Simulation summary

| formula | symmetry | system | theory | result |
|---|---|---|---|---|
| Pt$_2$GeSi | Pmn2$_1$ | - | PW91 | V/N 16 Å³ per atom |
| Ga$_2$AlAs$_2$Sb | Imm2 | -2.25% uniaxial strain along [100] | LDA | calculated band gap E$_g$ 0.4 eV |
| W$_2$Rh$_2$C | R-3m | -2.25% biaxial strain in the (0001) plane | PBEsol | lattice constant a 2.779 Å; c-axis lattice parameter 28.00 Å; theoretical density 15.58 g/cm^3; nearest-neighbor distance averaged over all atoms 2.338 Å; minimum first-shell distance around C 2.120 Å; maximum first-shell C–neighbour separation r$_{max}$ 2.120 Å |
| SrCr$_2$Ga$_2$O$_7$ | C2/c | - | r²SCAN | total magnetic moment per atom 0.5 μB per atom |